Calculated properties

Task: estimate the r²SCAN+rVV10 result for ordered Si0.75Ge0.25O2 (P3, trigonal).
Answer: hole mass (harmonic mean over directions) 1.931 m_e

Q: What does DFT-PBE give for the scandium aluminum indium oxide ScAl2InO6 (R3, rhombohedral)?
A: The hole mass (harmonic mean over directions) is 1.970 m_e.

Q: What does r²SCAN+D4 give for Bi3SbTe6 (Cm, monoclinic)?
A: The hole mass (harmonic mean over directions) is 0.157 m_e.

Q: What does DFT (LDA) give for WTe2 (R3m)?
A: The hole mass (harmonic mean over directions) is 1.080 m_e.

Task: estimate the DFT-PBE result for Cs2PbSnICl5 (Pmmm).
Answer: hole mass (harmonic mean over directions) 0.150 m_e

Task: estimate the revTPSS result for the calcium bismuth oxide Ca4Bi2O (I4/mmm, tetragonal).
Answer: hole mass (harmonic mean over directions) 0.197 m_e

Task: estimate the DFT (LDA) result for a nanosheet of ordered GeS0.5Se0.5 (P21/m, monoclinic) (number of layers: 1).
Answer: hole mass (harmonic mean over directions) 0.300 m_e

Task: estimate the DFT-PBE result for the yttrium scandium indium nitride YScIn2N4 (Cm, monoclinic).
Answer: hole mass (harmonic mean over directions) 0.554 m_e

Task: estimate the DFT-PBEsol result for ScAlPb4Nb2O12 (Amm2) (remark: doubtful).
Answer: hole mass (harmonic mean over directions) 0.513 m_e

Task: estimate the DFT-PBE result for CaPbSnHfO6 (Pmm2, orthorhombic).
Answer: hole mass (harmonic mean over directions) 0.772 m_e

Q: What does PBE+D3(BJ) give for the cadmium mercury zinc sulfide CdHgZnS3 (Imm2, orthorhombic)?
A: The hole mass (harmonic mean over directions) is 0.238 m_e.

Q: What does DFT-PBE give for Pb6S3SeTe2 (P2/m, monoclinic) (remark: doubtful: the gap is so narrow that the bands may be inverted)?
A: The hole mass (harmonic mean over directions) is 0.126 m_e.